| crystal | system | method | remark | l = 0 component of the spin population in the atom's PAW augmentation sphere [electrons] | p component of the local spin magnetization in the PAW sphere [electrons] | on-site d spin population (PAW sphere) [electrons] |
|---|---|---|---|---|---|---|
| melt-quenched amorphous InGaZnO₄ (quench rate 270 K/ps) | In atom (neighbours O at 2.14, 2.14, 2.16, 2.18 and 2.24 Å; nearest metal Zn at 3.08 Å; 2.29 Å from the defect) at an O vacancy (charge +1; the missing O was bonded to 2 In, 1 Ga and 1 Zn; nearest metals Ga at 1.9 Å, Zn at 2.0 Å, In at 2.2 Å, In at 2.3 Å and Ga at 3.7 Å) | LAK on r2SCAN geometries | a learned potential made the glass; it may ionize in a larger cell; this form is never the stable one in HSE06 | 0.026 | 0.007 | 0.003 |